Q: What does HSE06 on r2SCAN geometries give for a Ga atom (bonded to 4 O; 2.96 Å from the defect) at interstitial H (charge -1; as a hydroxyl; nearest metals Ga at 2.4 Å, Zn at 2.7 Å, Ga at 2.8 Å, Ga at 3.0 Å and Ga at 3.0 Å) in amorphous ternary oxide containing gallium and zinc in a mole ratio of 2 to 1 (remark: such values missed their lab check; a learned potential made the glass; metals trap two of the electrons)?
A: The quadrupole coupling C_Q of ⁷¹Ga is 11.5 MHz.